Computed values

Calculations on cesium rubidium vanadium fluoride (Cs3Rb2VF9) [P-1] with r2SCAN+U yield a computed band gap E_g of 1.5 eV.

Calculations on PrCuO2 [R-3m] with HSE06 hybrid DFT (remark: 4f levels left out) yield a computed band gap E_g of 3.7 eV.

Calculations on LuRuAsO [P4/nmm] with r2SCAN meta-GGA yield a computed band gap E_g of 0.0 eV.

With r2SCAN meta-GGA, we obtain for Li2SiF6 [P4_2/mnm] a computed band gap E_g of 9.4 eV.

With r2SCAN meta-GGA, we obtain for Ti3W(PO4)6 [R3] a computed band gap E_g of 2.9 eV.

Calculations on sodium silver manganese chloride (Na3Ag3MnCl8) [R-3m] with HSE06 hybrid DFT yield a computed band gap E_g of 4.3 eV.

With HSE06 hybrid DFT, we obtain for LuCo3 [R-3m] a computed band gap E_g of 0.0 eV.

With HSE06 hybrid DFT, we obtain for Zr3AsTe3 [P2_1/m] a computed band gap E_g of 0.0 eV.